CdHg4S2Se3 in Imm2, neutral Cd on the Hg site (Cd_Hg) (site 2 of 4), 30 atoms per supercell by LC-ωPBE+SOC → calculated widest gap near the Fermi level 4.671 eV, calculated gap between filled and empty levels 4.671 eV
Sc6IrSb2 in P-62m by PET-OMAD-S (machine-learned potential) → elastic constant C44 60.39 GPa, Poisson's ratio (Hill average) 0.289, longitudinal speed of sound in a polycrystal 4.660 km/s, transverse speed of sound in a polycrystal 2.538 km/s, elastic Debye temperature 302.8 K
SmVO3 in Pnma, (001) surface, 8.1 Å film by PBEsol → density of states within about 0.2 eV of the Fermi level 1.672 states/eV per atom, spin polarisation near the Fermi level 97.83 %, largest spin moment on one atom 5.318 μB
Pd3In2S2 in R-3m by r²SCAN → lattice constant a 5.797 Å, lattice constant c 13.66 Å
Y3IrO7 in Cmcm by r2SCAN+rVV10 (remark: doubtful: it includes the strain energy of another functional's geometry) → energy of formation -2.99 eV per atom
Ca4Sn2S3O5 in Pm by HSE06 → mean distance from O to its nearest neighbour 2.114 Å, mean distance from S to its nearest neighbour 2.532 Å
Mo3VS4Te4 in Imm2, neutral Te monovacancy (v_Te) (next to 1 Mo and 2 V), 24 atoms per supercell by rVV10 → mean outward shift of the defect site's first shell of neighbours 0.070 Å, largest shift of a host atom 0.161 Å
TaV2Mn3 in P4/mmm, neutral interstitial B (B_i), 24-atom simulation cell, with respect to the elemental phases by PBEsol → defect formation energy 1.68 eV
CaAgGe2 in Pnma, Hf substituting for Ca, 1 in 8 by PBEsol → density of states within about 0.4 eV of the Fermi level 0.261 states/eV per atom
MgZrAu6 in C2/m by r2SCAN+SOC → density of states within about 0.4 eV of the Fermi level 0.347 states/eV per atom
Y3Ni2AuIn3 in P-62m by PET-OMat-S (machine-learned potential) → volume 21.4 Å³ per atom
Ti4Ru in R-3m, (11-20) face, 6.6 Å thick film by HSE06 → density of states within about 0.2 eV of the Fermi level 0.830 states/eV per atom
Hf2Zr2Nb3N7 in C2/m, (100) surface, 9.9 Å film by TM → work function 3.15 eV
TiAu5Zn4 in P4/mmm by MACE-MPA-0 (machine-learned potential) → volume 16.4 Å³ per atom
WP (tungsten monophosphide) in P-6m2 by HSE06 → density of states within about 0.4 eV of the Fermi level 0.302 states/eV per atom
InGa5P4As2 in Pm by PBEsol → calculated widest gap near the Fermi level 0.764 eV, calculated gap between filled and empty levels 0.764 eV